We ran transition-state theory on RPBE with r²SCAN+rVV10's prefactor on Ge_1 on Ag(111) (remark: the same calculation in r2SCAN+rVV10 missed its lab check on barriers; the prefactor is assumed, and may be tenfold off) and found that its rate per path of exchange with a surface atom (25 °C) is 20000 s⁻¹, its rate per path of exchange with a surface atom (100 °C) is 800000 s⁻¹, its rate per path of exchange with a surface atom (250 °C) is 5.4e+07 s⁻¹ and its rate per path of exchange with a surface atom (400 °C) is 5.6e+08 s⁻¹.
We ran transition-state theory on RPBE with r²SCAN+rVV10's prefactor on Au_1 on Mg(0001) (remark: the same calculation in r2SCAN+rVV10 missed its lab check on barriers; the prefactor is assumed, and may be tenfold off) and found that its rate per path of exchange with a surface atom (25 °C) is 610 s⁻¹, its rate per path of exchange with a surface atom (100 °C) is 47000 s⁻¹, its rate per path of exchange with a surface atom (250 °C) is 6.6e+06 s⁻¹ and its rate per path of exchange with a surface atom (400 °C) is 1e+08 s⁻¹.